First-principles data

InSb3S6 (P21/m), atomically thin sheet, number of layers: 1 by MS0 → theoretical smallest direct gap 1.534 eV
ScBiSb2Se6 (Cm), atomically thin sheet, number of layers: 1 by HSE06+D3 → theoretical smallest direct gap 1.909 eV, hole mass (harmonic mean over directions) 0.903 m_e